First-principles data

| formula | symmetry | system | theory | remark | result |
|---|---|---|---|---|---|
| Al2GaIn3As6 | No. 8 | substitutional Sn impurity at the In site (Sn_In) (site 2 of 3), site fraction 1/9 | vdW-DF3-opt1 | doubtful: it includes the strain energy of another functional's geometry | substitution energy E_sub 0.97 eV |
| ordered Mg0.5Zn0.5Pd | No. 139 | neutral Mg-site vacancy (V_Mg), 32-atom host supercell | r²SCAN | - | average DOS within approximately ±0.4 eV of the Fermi level 0.238 states/eV per atom |